Calculated properties

Compound & Space group & System & Method & Remark & Electron affinity [eV] \\
\hline
(11$\bar{2}$0)-oriented GaAl$_{3}$Sb$_{4}$ surface & R3m & 4.4 Å thick film & LDA & - & 3.71 \\
Sb$_{4}$SeS$_{5}$ & - & free-standing 2D crystal & LDA & doubtful & 5.10 \\
(100)-oriented InAl$_{2}$P$_{2}$As surface & Imm2 & 6.0 Å thick film & PBEsol & - & 4.97 \\
(100)-oriented monoclinic GaAlO$_{3}$ surface & - & 11.7 Å thick film & rSCAN & - & 3.37 \\